Task: estimate the HSE06 + one-dimensional multiphonon theory result for substitutional Be on the Si site (Be_{Si}) in 4H-CSi [No. 186] (at a hexagonal (h) Si lattice site, total spin moment 1 μB in the -1 charge state and 0 μB in the -2 charge state) (remark: the carrier changes its orbital on the way; such values missed their lab check badly, and real capture can be far faster).
Answer: electron capture cross-section σn at 300 K via direct multiphonon emission, defect charge q = -1 before capture 5.6e-22 cm², electron capture cross-section σn at 150 K via direct multiphonon emission, defect charge q = -1 before capture 5.7e-23 cm², electron capture cross-section σn at 450 K via direct multiphonon emission, defect charge q = -1 before capture 3.6e-21 cm², electron capture coefficient Cn at 300 K by direct multiphonon capture, initial charge state -1 1.1e-14 cm³/s and activation energy of the electron capture cross-section near 300 K, charge state -1 0.11 eV

Task: estimate the r2SCAN + one-dimensional multiphonon theory with HSE06 coupling result for substitutional Ag on the Hf site (Ag_{Hf}) in m-HfO2 (spin magnetic moments of 1 and 0 μB in charge states -2 and -3, respectively) (remark: the host also self-traps holes; from an extrapolated curve; other routes probably dominate; such values missed their lab check badly, and real capture can be far faster).
Answer: direct nonradiative multiphonon hole capture cross section at T = 300 K, initial charge state -3 3e-19 cm²

Task: estimate the HSE06 + one-dimensional multiphonon theory result for Pb on Si's site in β-Si3N4 [P63/m] (net spin 0 μB at charge 0 and 1 μB at charge -1) (remark: one charge is never the lowest (negative U); such values missed their lab check badly, and real capture can be far faster).
Answer: electron capture cross-section σn at 300 K via direct multiphonon emission, defect charge q = 0 before capture 5.7e-18 cm², electron capture cross-section σn at 150 K via direct multiphonon emission, defect charge q = 0 before capture 5.5e-18 cm², electron capture cross-section σn at 450 K via direct multiphonon emission, defect charge q = 0 before capture 7.4e-18 cm², electron capture coefficient Cn at 300 K by direct multiphonon capture, initial charge state 0 7.9e-11 cm³/s and activation energy of the electron capture cross-section near 300 K, charge state 0 0.01 eV

Q: What does HISS + one-dimensional multiphonon theory with HSE06 coupling give for substitutional Re on the Ga site (Re_{Ga}) in wurtzite GaN [No. 186] (spin magnetic moments of 1 and 0 μB in charge states +1 and 0, respectively) (remark: other routes probably dominate; such values missed their lab check badly, and real capture can be far faster)?
A: The electron capture cross-section σn at 300 K via direct multiphonon emission, defect charge q = +1 before capture is 5.2e-19 cm².

Task: estimate the r2SCAN + one-dimensional multiphonon theory with HSE06 coupling result for the O self-interstitial (O_{i}) in alpha-Al2O3 (spin magnetic moments of 1 and 0 μB in charge states +1 and 0, respectively) (remark: from an extrapolated curve; near or past the s-wave limit, so it only shows fast capture; depends on where the coupling is taken; such values missed their lab check badly, and real capture can be far faster).
Answer: direct nonradiative multiphonon hole capture cross section at T = 300 K, initial charge state 0 5.8e-16 cm²

Task: estimate the r2SCAN + one-dimensional multiphonon theory with HSE06 coupling result for Co on Si's site in diamond cubic Si [Fd-3m] (net spin 1 μB at charge 0 and 2 μB at charge -1) (remark: may be a broken-symmetry spin state; the carrier changes its orbital on the way; from an extrapolated curve; other routes probably dominate; such values missed their lab check badly, and real capture can be far faster).
Answer: electron capture cross-section σn at 300 K via direct multiphonon emission, defect charge q = 0 before capture 6.1e-17 cm²

Q: What does DD-r2SCAN + one-dimensional multiphonon theory with HSE06 coupling give for the N interstitial (N_{i}) in GaInO4Zn [No. 10] (cation-ordered cell, M = 2 μB at charge +1, M = 1 μB at charge 0, metastable structure in charge state +1) (remark: one charge is never the lowest (negative U); from an extrapolated curve; other routes probably dominate; such values missed their lab check badly, and real capture can be far faster)?
A: The electron capture cross-section σn at 300 K via direct multiphonon emission, defect charge q = +1 before capture is 9e-15 cm² and the direct nonradiative multiphonon hole capture cross section at T = 300 K, initial charge state 0 is 6.5e-21 cm².

Q: What does HSE06 + one-dimensional multiphonon theory give for substitutional Zn on the Al site (Zn_{Al}) in wurtzite AlN (spin magnetic moments of 2 and 1 μB in charge states +1 and 0, respectively) (remark: such values missed their lab check badly, and real capture can be far faster)?
A: The direct nonradiative multiphonon hole capture cross section at T = 300 K, initial charge state 0 is 3.8e-17 cm², the direct nonradiative multiphonon hole capture cross section at T = 150 K, initial charge state 0 is 4.1e-17 cm², the direct nonradiative multiphonon hole capture cross section at T = 450 K, initial charge state 0 is 4.2e-17 cm², the hole capture coefficient Cp at 300 K by direct multiphonon capture, initial charge state 0 is 3.5e-10 cm³/s and the Ea of the hole-capture cross-section σp(T) around 300 K (initial charge state q = 0) is 0.00 eV.

Task: estimate the r2SCAN + one-dimensional multiphonon theory with HSE06 coupling result for a Zr-site vacancy (V_{Zr}) in monoclinic O2Zr [No. 14] (spin state with total moment 1 μB for defect charge -1 and 0 μB for defect charge -2, metastable form of the defect at charge -1) (remark: one charge is never the lowest (negative U); depends on where the coupling is taken; such values missed their lab check badly, and real capture can be far faster).
Answer: electron capture cross-section σn at 300 K via direct multiphonon emission, defect charge q = -1 before capture 2.2e-21 cm²

Task: estimate the HISS + one-dimensional multiphonon theory with HSE06 coupling result for the H interstitial (H_{i}) in alpha-Ge (spin state with total moment 1 μB for defect charge 0 and 0 μB for defect charge -1, metastable form of the defect at charge 0) (remark: one charge is never the lowest (negative U); from an extrapolated curve; near or past the s-wave limit, so it only shows fast capture; such values missed their lab check badly, and real capture can be far faster).
Answer: direct nonradiative multiphonon hole capture cross section at T = 300 K, initial charge state -1 2.7e-13 cm²

Q: What does HSE06 + one-dimensional multiphonon theory give for substitutional Mg on the Hf site (Mg_{Hf}) in ordered Hf0.5Zr0.5O2 [No. 7] (spin state with total moment 1 μB for defect charge +1 and 0 μB for defect charge 0, metastable form of the defect at charge 0) (remark: the same atoms are lower as another defect; the host also self-traps holes; from an extrapolated curve; such values missed their lab check badly, and real capture can be far faster)?
A: The direct nonradiative multiphonon hole capture cross section at T = 300 K, initial charge state 0 is 1.8e-15 cm², the direct nonradiative multiphonon hole capture cross section at T = 150 K, initial charge state 0 is 1.9e-15 cm², the direct nonradiative multiphonon hole capture cross section at T = 450 K, initial charge state 0 is 1.9e-15 cm², the hole capture coefficient Cp at 300 K by direct multiphonon capture, initial charge state 0 is 1.4e-08 cm³/s and the Ea of the hole-capture cross-section σp(T) around 300 K (initial charge state q = 0) is 0.00 eV.

Q: What does HISS + one-dimensional multiphonon theory with HSE06 coupling give for a pair made of an O-site vacancy and the H interstitial (V_{O}–H_{i}) in beta-Ga2O3 [No. 12] (O site with 3 Ga ligands, mean bond length 1.91 Å, net spin moment 1 μB when the charge is +2 and 0 μB when it is +1, metastable geometry at charge +1) (remark: one charge is never the lowest (negative U); the pair isn't bound at some charges; near or past the s-wave limit, so it only shows fast capture; such values missed their lab check badly, and real capture can be far faster)?
A: The electron capture cross-section σn at 300 K via direct multiphonon emission, defect charge q = +2 before capture is 4.3e-15 cm².